nickelous fluoride (NiF2) (space group P-31m) by r2SCAN+rVV10 -> largest atomic moment 1.70 μB, magnetisation 0.24 T, lead of parallel spins over the best other order -37.3 meV per magnetic atom; vs expt.: NiF2 (rutile, P42/mnm): ordered moment 2 μB (for Ni)
V2OBr4 (space group C2/c) by r2SCAN+U+rVV10 -> largest atomic moment 1.58 μB, magnetisation 0.00 T, lead of parallel spins over the best other order -18 meV per magnetic atom